First-principles data

With r²SCAN, we obtain for Ta4WGe3 (I4/mcm) an energy of formation of -0.32 eV/atom.
With HSE06, we obtain for Mg4Ni3O8 (Cmmm) an energy of formation of -2.08 eV/atom.
With r²SCAN, we obtain for Ba2BiInO6 (C2/m) a volume of 15.2 Å³/atom.
With HSE06, we obtain for (NO2)IrF6 (Cmmm) a calculated band gap of 2.08 eV.
With r²SCAN, we obtain for Cu2Ta2Re2O11Te2 (I4/mmm) a net moment of 0.00 μB/atom.
With revTPSS, we obtain for Pt4CdGa4Si3 (R3m) a density of 10.05 g/cm³ and a states at Fermi level of 0.32 per eV per atom.
Calculations on Re7CN2 (P-6m2) (rich: C) with r²SCAN yield a surface energy of the lowest termination of the easiest face at the C-rich limit of 1.33 J/m² and a work function of the lowest termination of the easiest face at the C-rich limit of 6.78 eV.
With r2SCAN+rVV10, we obtain for NaLiNb2Te4 (Pnnm) a volume of 24.0 Å³/atom.
Calculations on wurtzite-derived orthorhombic ZnSnN2 (Pna2_1) with r²SCAN yield a density of 6.54 g/cm³, an energy above competing phases of -71 meV/atom and a cohesive energy of 3.67 eV/atom.
With r²SCAN, we obtain for Os2TaAl (211) (Fm-3m) a work function of 4.28 eV.
Calculations on Ca5(PO4)3F (P63/m) with r²SCAN yield a binding energy of a hydrogen-like donor of 133.26 meV, an orbital radius of a hydrogen-like donor of 6.0 Å and a static permittivity that screens a point charge of 9.8.
With r²SCAN, we obtain for Mg5Pd6Si (132) (Cmmm) a surface energy of 1.14 J/m2.